compound	case	functional	remark	result
pristine GaN (101̄0) facet	surface Ga atom (bonded to 3 N, and to S of the adsorbate; 0.1 Å above the adsorbate-free surface's top heavy atom) beside reacted H2S (split into SH (on Ga) and H (on N)), surface coverage 1.01 nm⁻²	r2SCAN on r2SCAN+rVV10 geometries	other products may be lower	Bader atomic charge q(Ga) in the electronic ground state 1.54 e; Bader atomic charge q(Ga) in the core-hole final state, hole charge counted 1.82 e
monoclinic Ga₂O₃	O vacancy (V_{O}), charge +2, on the Ga site with 4 O at 1.84 to 1.87 Å and the O site with 4 Ga at 1.87 to 2.08 Å, atom: Ga with 5 O at 1.85 to 2.04 Å, 2.2 Å from the defect	r2SCAN meta-GGA	-	ground-state q_Bader(Ga) 1.95 e; change in Ga Bader charge relative to the perfect crystal -0.05 e
GaAs	O–vacancy complex (O_{As}–V_{Ga}), q = -2	r2SCAN meta-GGA	-	3-atom average of the Ga net atomic charge (Bader) at 2.7 Å from the defect center 0.92 e; 3-atom average of the As net atomic charge (Bader) at 3.0 Å from the defect center -0.53 e; 6-atom average of the Ga net atomic charge (Bader) at 4.2 Å from the defect center 0.63 e; 3-atom average of the As net atomic charge (Bader) at 4.8 Å from the defect center -0.68 e
amorphous InGaZnO₄ with a surface OH density of 6.9 nm⁻²	surface Ga atom (bonded to 4 O; 2.1 Å below the adsorbate-free surface's top heavy atom) beside reacted GaMe3 (split into C2H6Ga (on O) and CH3 (on Ga)), surface coverage 0.86 nm⁻²	r2SCAN on r2SCAN+rVV10 geometries	one small patch, and a learned potential made the glass; the surface is metastable, as it has a lower form; other products may be lower	Bader atomic charge q(Ga) in the electronic ground state 1.88 e; Bader atomic charge q(Ga) in the core-hole final state, hole charge counted 2.25 e